[one-shot HSE06 on r²SCAN+rVV10 orbitals and geometries] m-Hf0.5Zr0.5O2 (110) slab in vacuum (P21/c, 8 cation layers), Hf and Zr in alternate planes, at -3% biaxial strain, bare (remark: not checked against measurements): γ_surf (mean of both faces, relative to the equally strained crystal) = 1.6 J m⁻², energy above the unstrained bulk P21/c phase = 524.2 meV per cation, E_rel of the parent bulk at equal strain (ref. unstrained bulk m-phase, P21/c) = 79.0 meV per cation